First-principles data

ScSe in P6̄m2, hexagonal by r²SCAN → formation enthalpy -1.73 eV per atom
YNp₃H₈ in Pm3̄m, cubic by r²SCAN (remark: doubtful: the cells may be in different spin or electronic states, so their differences needn't come from the stated change) → formation enthalpy -0.62 eV per atom